triclinic C6H8B2Te4 [P-1, No. 2]; r2SCAN+D3(BJ); conduction-band effective mass: 1.72 m_e
tetragonal Hg2Zn5S7 [I-4m2, No. 119], biaxially strained by -3% in the (001) plane, cell otherwise fixed; DFT (PBEsol); conduction-band effective mass: 0.15 m_e
R-niobium pentoxide [C2/m, No. 12], uniaxial strain ∥ [001]: +2.4%, transverse dimensions constant; hybrid DFT (HSE06); conduction-band effective mass: 0.74 m_e [observed: Nb2O5 (α): electron mass = 4 m_e (oxygen-deficient, n-type, Seebeck effect)]
RbAgHgSe2 [I-4m2]; DFT (r2SCAN); conduction-band effective mass: 0.12 m_e
Mo2W2S7Te [P3m1]; rev-vdW-DF2; conduction-band effective mass: 0.46 m_e
monoclinic C6H6Te6 [P21/c, No. 14]; optPBE-vdW; conduction-band effective mass: 2.40 m_e
tetragonal carbon disulfide (CS2) [P42/mnm, No. 136]; r2SCAN+D3(BJ) (remark: doubtful); conduction-band effective mass: 1.51 m_e
orthorhombic carbon ditelluride (CTe2) [Pbcn, No. 60], +1.2% (001) biaxial strain; HSE06+D3 (remark: doubtful); conduction-band effective mass: 0.77 m_e
CsBiCl6 [R-3m]; DFT (PBEsol); conduction-band effective mass: 0.49 m_e
β-GaS [P63/mmc], +2.25% shear strain between [11-20] and [1-100]; r2SCAN+D3(BJ); conduction-band effective mass: 0.45 m_e
triclinic C17H10N5O8S4 [P-1, No. 2]; rVV10 (remark: doubtful); conduction-band effective mass: 6.83 m_e
trigonal Mg2CdZnO4 [P3m1, No. 156], +1.2% (0001) biaxial strain; hybrid DFT (HSE06); conduction-band effective mass: 0.34 m_e
orthorhombic C6H6O7 [P212121, No. 19], 0.5 GPa; DFT-LDA (remark: doubtful); conduction-band effective mass: 5.83 m_e
trigonal PbZnSeTe [P3m1, No. 156]; WC; conduction-band effective mass: 0.38 m_e
tetragonal Ba4SbTe2Cl [I4/mmm, No. 139]; SG4 (remark: doubtful); conduction-band effective mass: 0.35 m_e
monoclinic InSH [Pm, No. 6], uniaxial strain ∥ [001]: +2%, transverse dimensions constant; r2SCAN+D4; conduction-band effective mass: 0.32 m_e